{"formula": "Mg2CdAs2", "sg": "I41/acd", "xc": "DFT-r2SCAN", "E_form [eV per atom]": -0.57}
{"formula": "CdSnO3 (cadmium metastannate)", "sg": "Pnma", "xc": "DFT-r2SCAN", "E_form [eV per atom]": -1.64}
{"formula": "CaIrO3-type sodium nickel trifluoride", "xc": "DFT-r2SCAN", "E_form [eV per atom]": -2.58}
{"formula": "ZnGa4ON4", "sg": "R3m", "xc": "DFT-r2SCAN", "E_form [eV per atom]": -0.83}
{"formula": "TlBi", "sg": "P-3m1", "xc": "r²SCAN+rVV10", "E_form [eV per atom]": 0.07}
{"formula": "Sc4Os6AlSi", "sg": "P-3m1", "xc": "DFT-r2SCAN", "E_form [eV per atom]": -0.52}
{"formula": "Cu3GeS4", "sg": "Pmn21", "xc": "r²SCAN+rVV10", "E_form [eV per atom]": -0.42}
{"formula": "Cs2NaP3O6S3", "sg": "P2_13", "xc": "DFT-r2SCAN", "E_form [eV per atom]": -1.84}